Within r2SCAN on r2SCAN+rVV10 geometries, adsorbed atomic O on hydroxylated m-HfO2(001) at a bridging OH coverage of 7.6 nm⁻² (adsorbed at a surface density of 0.95 × 10¹⁴ per cm²) is found to have a change in the vacuum energy level from the adsorbate-free to the adsorbate-covered surface of 0.12 eV. Within r2SCAN on r2SCAN+rVV10 geometries, intact adsorbed GaI3 on silanol-terminated SiO2 (α-cristobalite, (101) face) with 4.9 single ≡Si–OH sites per nm² (adsorbed at a surface density of 0.61 × 10¹⁴ per cm²) is found to have a change in the vacuum energy level from the adsorbate-free to the adsorbate-covered surface of 0.30 eV.